Compound  Symmetry  Case  Method  Work function Φ [eV]
Nb₄B₃C₂  #63  (001) surface plane, outermost layer Nb₄B₃C₂, subsurface Nb₄B₃C₂  DFT-r2SCAN  3.91
Fe₃Co  #71  (001) surface plane, outermost layer FeCo, subsurface 2 Fe  DFT-r2SCAN  4.94
LaCu3Ru4O12  Im-3  (110) surface, ending in half a plane of O over O  DFT-r2SCAN  4.80
LaVGe3  P63/mmc  (10-11) surface, ending in half a plane of Ge over V  DFT-r2SCAN  4.67
MoZn₆  #225  (110) surface plane, outermost layer half a plane of Zn, subsurface MoZn₂  DFT-r2SCAN  4.28
MnIr₄  #87  (110) surface plane, outermost layer half a plane of Mn, subsurface Ir  DFT-r2SCAN  4.33
AuTaTe₅  #63  (021) surface plane, outermost layer Te, subsurface Te, Ta and Te  r2SCAN+rVV10  4.97
Zr₃InC  #63  (001) surface plane, outermost layer Zr, subsurface C  DFT-r2SCAN  3.51
PrRh₂Ge₂  #139  (001) surface plane, outermost layer Pr, subsurface Ge  DFT-r2SCAN  2.55
FeNi5  Cmmm  (001) surface, ending in FeNi2 over 3 Ni  DFT-r2SCAN  4.82
Ta₄C₃  #160  (0001) surface plane, outermost layer Ta, subsurface C  DFT-r2SCAN  5.04
BaTiSe3  P63/mmc  (11-20) surface, ending in half a plane of Se over BaTiSe  r2SCAN+rVV10  4.92
TiGe  #62  (001) surface plane, outermost layer Ti, subsurface Ge  DFT-r2SCAN  4.12
CaIn3Bi4  C2/m  (20-1) surface, ending in In over Bi  r2SCAN+rVV10  4.16
BaPtGa₃  #107  (001) surface plane, outermost layer half a plane of Ba, subsurface Pt  DFT-r2SCAN  1.91
V₇Al₄₅  #12  (100) surface plane, outermost layer half a plane of Al, subsurface 2 Al, 2 Al, 2 Al, 3 Al, Al, 2 V, Al, 3 Al, 2 Al, 2 Al, 2 Al, 2 Al and Al  DFT-r2SCAN  4.53
YSc2InO  P4/mmm  (101) surface, ending in half a plane of YSc over ScInO  DFT-r2SCAN  3.09
CaRh₃B₂  #191  (10-10) surface plane, outermost layer CaRh, subsurface B  DFT-r2SCAN  4.07
η-carbide-type Ti₃Cu₃O  -  (111) surface plane, outermost layer 3 Ti, subsurface CuO₃  DFT-r2SCAN  3.47
HoIrIn  P-62m  (11-21) surface, ending in IrIn over Ho  DFT-r2SCAN  3.97
Ca₂Pt₆B  #225  (110) surface plane, outermost layer 2 Pt, subsurface Ca₂Pt₂B  DFT-r2SCAN  4.31
Y₃Pd₃InAl₂  #38  (011) surface plane, outermost layer YAl, subsurface Pd  DFT-r2SCAN  3.43
RbOs2O6  Fd-3m  (210) surface, ending in RbO2 over O and Os2O2  DFT-r2SCAN  5.11
Ca₉Sn₃N₂  #164  (10-10) surface plane, outermost layer half a plane of CaSn, subsurface 2 Ca  DFT-r2SCAN  3.29
Cr₃Si₄  #139  (101) surface plane, outermost layer Si, subsurface Cr, Si, Cr, Si and Cr  DFT-r2SCAN  4.71
Zr₂V₃Ru  #194  (0001) surface plane, outermost layer Ru, subsurface Zr  DFT-r2SCAN  3.54
TbAg₂Si₂  #139  (101) surface plane, outermost layer Ag, subsurface Si  DFT-r2SCAN  4.55
YB₂C₂  #127  (001) surface plane, outermost layer half a plane of Y, subsurface B₂C₂  DFT-r2SCAN  3.29
MnSnSb  #69  (111) surface plane, outermost layer Sb, subsurface Mn  DFT-r2SCAN  4.50
La₁₄MgIn  #123  (001) surface plane, outermost layer 4 La, subsurface La₂MgIn  DFT-r2SCAN  2.89
CrRh₃  #221  (100) surface plane, outermost layer CrRh, subsurface 2 Rh  DFT-r2SCAN  4.72
Ti₂Ga₃  #83  (110) surface plane, outermost layer half a plane of Ga, subsurface Ti  DFT-r2SCAN  3.76